We ran the study of a defect (r²SCAN, against HSE06's band edges) on a Sb-for-Zr substitution in ZrTaN3 [Pnma] and found that its E_f(defect) at E_F = (E_V + E_C)/2 for the most favorable chemical potentials is 3.78 eV and its defect formation energy at mid-gap on the lowest-energy site under the most favorable growth conditions is 3.78 eV.
When IrPt3Al2 [Pmma] is calculated with DFT-r2SCAN, the theoretical energy band gap is 0.00 eV.
When HgCd4S5 [R3m] is calculated with r²SCAN+rVV10, the modulus of rigidity (G) is 15 GPa and the Young's modulus (Y) is 43 GPa.
When SnMo2O8 [P2/c] is calculated with DFT-HSE06, the theoretical energy band gap is 4.02 eV.
When indium disilicate(110) [C2/m] is calculated with PET-MAD, the E_ads(H2O, molecular) (MLIP energies and geometries) is -1.21 eV.
When Ag2ZnSiTe4 [I-4] is calculated with the study of doping limits (r²SCAN, against HSE06's band edges), the depth of the n-type pinning level below the bottom of the conduction band is 0.76 eV, the p-type dopability limit above the valence band edge is -0.05 eV and the higher of the two doping limits, each measured into the gap from its band edge is 0.76 eV.
We ran DFT-r2SCAN on PbGa4O7 [C2/c] and found that its modulus of rigidity (G) is 32 GPa and its Young's modulus (Y) is 88 GPa.
When a neutral Ag vacancy in KAg2PS4 [I-42m] (Ag-rich) is calculated with DFT-r2SCAN, the formation energy is 0.37 eV.
When Li2NiSn3O8 [R-3m] is calculated with r²SCAN+U, the bulk elastic modulus is 114 GPa.
When TlTb4Se3 [I4/mmm] is calculated with r²SCAN+rVV10, the crystallographic density D_x is 8.85 g/cm^3, the energy above the lowest-energy combination of other phases is -9 meV per atom and the D(E_F) is 0.25 per eV per atom.
When Y6Co2Hg(010) [Immm] is calculated with DFT-r2SCAN (remark: perhaps lowered by a distortion), the E_surf is 1.08 J m⁻².
We ran DFT-r2SCAN on La5In2Ge [Pbam] and found that its ΔE_f is -0.61 eV atom⁻¹.
We ran G0W0@r²SCAN on Ca2Ti3O8 [C2/m] and found that its theoretical minimum direct band gap (G0W0+SOC) is 5.07 eV and its theoretical G0W0+SOC direct–fundamental gap difference is 0.18 eV.
We ran r²SCAN+rVV10 on monoclinic digallium triselenide(010) and found that its semilocal electron affinity χ = E_vac − E_C is 3.98 eV and its ionization potential (semilocal DFT) is 5.61 eV.
When Zr5BN4(001) [I4/m] is calculated with DFT-r2SCAN, the E_surf is 1.61 J m⁻².
When tantalum diphosphide(20-1) [C2/m] is calculated with DFT-r2SCAN, the work function φ is 5.30 eV.
When Ti3Si [P42/n] is calculated with DFT-r2SCAN, the maximum on-site magnetic moment is 0.60 μB, the J_s is 0.00 T, the absolute DOS spin polarization at E_F is 0.00 % and the energy advantage of parallel spin alignment over the best alternative arrangement is -19 meV per magnetic atom.
When interstitial O in MoN2 [P-6m2] is calculated with DFT-r2SCAN, the binding energy E_b of one inserted O atom is -3.91 eV, the ΔV on adding one O atom is 11.9 Å³ and the change in total magnetic moment of the cell on adding one O atom is 0.00 μB.
We ran DFT-r2SCAN on Rb2Pb2Se3 [C2/c] and found that its crystallographic density D_x is 5.53 g/cm^3, its energy above the lowest-energy combination of other phases is -13 meV per atom and its cohesive energy is 3.06 eV atom⁻¹.
We ran DFT-r2SCAN on lithium pyroarsenate [P-1] and found that its modulus of rigidity (G) is 30 GPa and its Young's modulus (Y) is 75 GPa.
We ran r²SCAN+rVV10 on TlBa8Ag7Te8F8(102) [I-4m2] and found that its E_surf is 0.46 J m⁻².
When MgMnO(PO4) [Cc] is calculated with r²SCAN+U, the volume is 10.9 Å³ per atom.
We ran DFT-r2SCAN on Rh4Al13(11-1) [C2/m] and found that its work function φ is 4.22 eV.
When a Ge-for-O substitution in CdGaON [Pca21] is calculated with the study of a defect (r²SCAN, along one configuration coordinate), the defect emission linewidth (FWHM) at room temperature is 0.47 eV and the HR factor of the defect is 18.0.
When Al2CO [R-3m] is calculated with DFT-HSE06, the theoretical energy band gap is 1.76 eV.
When Ta2PtSe6 [P-31m] is calculated with r²SCAN+D4, the crystallographic density D_x is 8.17 g/cm^3, the energy above the lowest-energy combination of other phases is 151 meV per atom and the D(E_F) is 0.37 per eV per atom.
When Pt4Zn3Al [I4/mmm] is calculated with r²SCAN+rVV10, the crystallographic density D_x is 14.82 g/cm^3, the energy above the lowest-energy combination of other phases is 1 meV per atom, the cohesive energy is 4.88 eV atom⁻¹ and the D(E_F) is 0.18 per eV per atom.
When Cs16ClF15(110) [Fm-3m] is calculated with DFT-r2SCAN, the E_surf is 0.16 J m⁻².
When La9Al3N2(001) [P4/mmm] is calculated with DFT-r2SCAN (remark: on the La side of (001), next to La), the dissociative chemisorption energy of H2 with fragments on neighbouring sites at the r²SCAN level is -1.88 eV.
When CuCd2GaTe4 [I-42m] is calculated with r²SCAN+rVV10, without spin-orbit coupling, averaged at 300 K, over all directions, the ⟨m_h*⟩ is 0.62 m₀.
When LaGdC4(010) [Cmmm] (slab: large) is calculated with DFT-r2SCAN, the E_ad of H using r²SCAN is -0.03 eV.
When Ca2Nb2O7 (phase not stated) is measured, the density is 4.39 g/cm³. We ran r²SCAN+rVV10 on cubic pyrochlore calcium pyroniobate and found that its crystallographic density D_x is 4.45 g/cm^3, its energy above the lowest-energy combination of other phases is 41 meV per atom and its cohesive energy is 6.65 eV atom⁻¹.